Computed values

formula; symmetry; system; method; remark; highest-frequency Γ mode without LO–TO splitting [cm⁻¹]; measured
rutile TiO2; P42/mnm; -3% biaxial strain in the (001) plane; PET-OMat-S (machine-learned potential); without LO-TO splitting; 823; unstrained TiO2 (rutile, P42/mnm): highest zone-centre phonon 826 cm⁻¹ (single crystal, B2g mode)